DFT results

Task: estimate the HSE06 on r²SCAN geometries result for Zn2SnO4 (P4122) with W on 12.5% of the Sn sites (1.5×10²¹ cm⁻³) (periodic array of neutral dopants, at the undoped r2SCAN lattice, no spin-orbit coupling) (remark: not checked against measurements).
Answer: W-projected weight of the conduction-band edge 3.0 % and difference in conduction band edge energy between spin channels (minority minus majority) 0.004 eV